{"formula": "monoclinic Ga2O3", "case": "V_{Ga} center, Ga site with O coordination number 4 and average bond distance 1.84 Å, supercell moment 1 μB for charge -2, 0 μB for charge -3, metastable atomic arrangement for charge -3", "xc": "HISS", "remark": "one charge is never the lowest (negative U); an unsure charge correction; such barriers missed their lab check, and real ones can be far lower", "classical electron capture barrier at charge -2 from the configuration coordinate diagram [eV]": 0.15, "non-radiative electron-capture barrier by Marcus theory, starting from charge state -2 [eV]": 0.15}
{"formula": "wurtzite GaN", "sg": "P63mc", "case": "(V_{N} + Si_{Ga}) complex, total magnetic moment 1 μB for q = +3 and 0 μB for q = +2, metastable configuration at q = +3", "xc": "DD-r2SCAN", "remark": "one charge is never the lowest (negative U); the pair isn't bound at some charges; from an extrapolated curve; such barriers missed their lab check, and real ones can be far lower", "classical electron capture barrier at charge +3 from the configuration coordinate diagram [eV]": 1.53}
{"formula": "α-quartz SiO2", "case": "Pd_{Si} center, total magnetic moment 2 μB for q = 0 and 1 μB for q = -1, metastable configuration at q = -1", "xc": "HISS", "remark": "the spin is unsure; a lower state was found; from an extrapolated curve; such barriers missed their lab check, and real ones can be far lower", "classical activation energy for hole capture at charge -1, from the CC diagram [eV]": 1.26}
{"formula": "monoclinic ZrO2", "sg": "P21/c", "case": "S on O's site, on the O site with 3 Zr neighbours at a mean 2.09 Å, net spin 1 μB at charge +3 and 0 μB at charge +2, in a metastable form at charge +2", "xc": "r2SCAN", "remark": "it has rearranged away from the named sites; one charge is never the lowest (negative U); the host also self-traps holes; such barriers missed their lab check, and real ones can be far lower", "classical activation energy for hole capture at charge +2, from the CC diagram [eV]": 0.05, "Marcus-theory energy barrier to hole capture, initial charge +2 [eV]": 0.06}
{"formula": "monoclinic HfO2", "sg": "P21/c", "case": "(H_{i} + Sr_{Hf}) complex, net spin moment: 0 μB for charge +1, 1 μB for charge 0", "xc": "HISS", "remark": "one charge is never the lowest (negative U); the host also self-traps holes; such barriers missed their lab check, and real ones can be far lower", "classical activation energy for hole capture at charge 0, from the CC diagram [eV]": 0.31}
{"formula": "α-Al2O3", "sg": "R-3c", "case": "Se_{O} center, net spin moment: 0 μB for charge +2, 1 μB for charge +1", "xc": "r2SCAN", "remark": "one charge is never the lowest (negative U); a lower electronic state was found; one vibration describes it poorly; such barriers missed their lab check, and real ones can be far lower", "classical electron capture barrier at charge +2 from the configuration coordinate diagram [eV]": 2.09, "non-radiative electron-capture barrier by Marcus theory, starting from charge state +2 [eV]": 1.48, "classical activation energy for hole capture at charge +1, from the CC diagram [eV]": 0.06, "Marcus-theory energy barrier to hole capture, initial charge +1 [eV]": 0.07}
{"formula": "diamond cubic Si", "sg": "Fd-3m", "case": "(V_{Si} + In_{Si}) complex, net spin moment: 1 μB for charge 0, 2 μB for charge -1", "xc": "r2SCAN", "remark": "it has rearranged away from the named sites; the spin is unsure; such barriers missed their lab check, and real ones can be far lower", "classical electron capture barrier at charge 0 from the configuration coordinate diagram [eV]": 0.88, "non-radiative electron-capture barrier by Marcus theory, starting from charge state 0 [eV]": 1.04}
{"formula": "β-Si3N4", "sg": "P63/m", "case": "(H_{i} + B_{Si}) complex, total magnetic moment 0 μB for q = 0 and 1 μB for q = -1, metastable configuration at q = 0", "xc": "r2SCAN", "remark": "a lower electronic state was found; one charge is never the lowest (negative U); one vibration describes it poorly; from an extrapolated curve; such barriers missed their lab check, and real ones can be far lower", "classical electron capture barrier at charge 0 from the configuration coordinate diagram [eV]": 0.43, "non-radiative electron-capture barrier by Marcus theory, starting from charge state 0 [eV]": 0.39, "Marcus-theory energy barrier to hole capture, initial charge -1 [eV]": 0.04}
{"formula": "4H-SiC", "sg": "P63mc", "case": "Nb on Si's site, on the quasi-cubic site of Si, net spin 0 μB at charge +1 and 1 μB at charge 0", "xc": "DD-r2SCAN", "remark": "from an extrapolated curve; such barriers missed their lab check, and real ones can be far lower", "classical electron capture barrier at charge +1 from the configuration coordinate diagram [eV]": 0.83}
{"formula": "GaInO4Zn", "sg": "P2/m, monoclinic", "case": "Tc substituting for Ga, with its cations ordered, net spin 2 μB at charge +2 and 3 μB at charge +1", "xc": "r2SCAN", "remark": "from an extrapolated curve; such barriers missed their lab check, and real ones can be far lower", "classical electron capture barrier at charge +2 from the configuration coordinate diagram [eV]": 0.10, "non-radiative electron-capture barrier by Marcus theory, starting from charge state +2 [eV]": 0.09, "classical activation energy for hole capture at charge +1, from the CC diagram [eV]": 0.01, "Marcus-theory energy barrier to hole capture, initial charge +1 [eV]": 0.01}